DFT results

[PET-OMAD-S+D3(BJ) (machine-learned potential)] WMoSe4 (tungsten molybdenum selenide) (P-3m1, #164), neutral Se on the Mo site (Se_Mo), 36-atom supercell, elemental reference states: ΔEf = 4.6 eV
[DFT-LDA] SnGe9 (Cm), neutral Ge vacancy (site 8 of 9), 30-atom cell, Sn-rich: ΔEf = 2.6 eV
[GGA-PBEsol] tetragonal CsAuCl3 perovskite (I4/mmm, #139), neutral O interstitial (O_i), 30-atom supercell, elemental reference states: ΔEf = 1.0 eV
[MACE-MPA-0+D3(BJ) (machine-learned potential)] In3GaO6 (R3), neutral O vacancy (site 2 of 2), 40-atom cell, from the pure elements: ΔEf = 4.7 eV
[r²SCAN] Hf4N3 (hafnium nitride) (R3m, #160), neutral Hf vacancy (V_Hf) (site 1 of 4), Hf-rich limit, 28-atom supercell (remark: doubtful: it includes the strain energy of another functional's geometry): ΔEf = 2.9 eV
[GGA-PBE] sillimanite (Al2SiO5) (Pnma, #62), neutral Al vacancy (V_Al) (4-fold site), 32-atom supercell, elemental reference states: ΔEf = 12.3 eV
[TPSS] tetragonal zirconium(II) hydride, neutral B interstitial (B_i), H-rich limit, 24-atom supercell (remark: doubtful: it includes the strain energy of another functional's geometry): ΔEf = 1.8 eV
[DFT-LDA] Na5Cl4Br (R-3m, #166), neutral Cl vacancy (V_Cl) (site 1 of 2), 30-atom supercell, elemental reference states (remark: doubtful: it includes the strain energy of another functional's geometry): ΔEf = 4.9 eV
[vdW-DF2] TiWAs2 (Imm2), neutral As vacancy (next to 2 Ti and 4 W), under +1% of biaxial strain in the (010) plane ({100} on the underlying tetragonal axes), 36-atom cell, from the pure elements (remark: doubtful: it includes the strain energy of another functional's geometry): ΔEf = 2.2 eV
[LAK] In2GaAlO6 (indium gallium aluminum oxide) (P-6m2, #187), neutral O vacancy (V_O) (next to 1 Ga and 3 In), 30-atom supercell, elemental reference states (remark: doubtful: it includes the strain energy of another functional's geometry): ΔEf = 5.1 eV
[GGA-PBEsol] Na2PtC2 (sodium platinum carbide) (P-3m1, #164), neutral C vacancy (V_C), 30-atom supercell, elemental reference states (remark: doubtful: it includes the strain energy of another functional's geometry): ΔEf = 3.7 eV
[PBE+D3(BJ)] Ag4ClI3 (P3m1, #156), neutral Ag vacancy (V_Ag) (site 1 of 4), 32-atom supercell, elemental reference states: ΔEf = 0.7 eV
[PBE+D3(BJ)] Li5Sn2 (R-3m), neutral Li vacancy (next to 4 Li and 4 Sn), 28-atom cell, Sn-rich (remark: doubtful: it includes the strain energy of another functional's geometry): ΔEf = 0.4 eV
[r²SCAN] 2H-tungsten(IV) selenide, neutral W vacancy (V_W), W-rich limit, 24-atom supercell (remark: doubtful: it includes the strain energy of another functional's geometry): ΔEf = 5.0 eV
[MACE-MPA-0 (machine-learned potential)] InGa2Al3N6 (Cm), neutral Al vacancy (site 1 of 3), 36-atom cell, from the pure elements: ΔEf = 8.5 eV
[DFT-LDA] ScNbS2Se2 (P3m1, #156), neutral Sc vacancy (V_Sc), 24-atom supercell, elemental reference states (remark: doubtful: it includes the strain energy of another functional's geometry): ΔEf = 5.8 eV
[PET-OMAD-S (machine-learned potential)] Y2Sc2InN5 (yttrium scandium indium nitride) (C2/m, #12), neutral Y on the Sc site (Y_Sc), 30-atom supercell, elemental reference states: ΔEf = 0.5 eV
[DFT-LDA] Pb3Si2C (I-4m2, #119), neutral Pb on the Si site (Pb_Si), 30-atom supercell, elemental reference states: ΔEf = 0.3 eV
[PW91] Ga3Al3As5Sb (P3m1, #156), neutral As on the Sb site (As_Sb), 48-atom supercell, elemental reference states (remark: doubtful: it includes the strain energy of another functional's geometry): ΔEf = -0.8 eV
[GGA-PBEsol] NaLiAg2Cl4 (sodium lithium silver chloride) (Pmm2, #25), neutral interstitial Ag (Ag_i), 32-atom supercell, elemental reference states: ΔEf = 2.2 eV
[vdW-DF-cx] HfReSi (hafnium rhenium silicide) (P31m, #157), neutral Hf on the Re site (Hf_Re), 27-atom supercell, elemental reference states (remark: doubtful: it includes the strain energy of another functional's geometry): ΔEf = 1.4 eV
[r²SCAN] Ti3NbCN3 (R3m, #160), neutral Ti vacancy (V_Ti) (site 1 of 3), 32-atom supercell, elemental reference states (remark: doubtful: it includes the strain energy of another functional's geometry): ΔEf = 3.3 eV
[MACE-MPA-0 (machine-learned potential)] LaYO3 (P3m1), neutral O vacancy (12-fold site), 30-atom cell, from the pure elements: ΔEf = 5.9 eV
[GGA-PBEsol] Be4ReGa (F-43m), neutral Ga vacancy, 24-atom cell, from the pure elements: ΔEf = 2.1 eV